First-principles data

- Fe(110) (Im3̄m)/SrMoO₄(112) (I4₁/a) interface: r²SCAN+rVV10 with HSE06 band edges (remark: this method failed a lab check: a barrier's change between two metals on one substrate) Schottky barrier Φ_n 0.80 eV, Schottky barrier Φ_p 4.38 eV
- Ta₂N(101̄0) (P3̄1m)/BeSe(110) (F4̄3m) interface: r²SCAN+rVV10 minimum interfacial distance 1.62 Å, interface dipole Δ 0.13 eV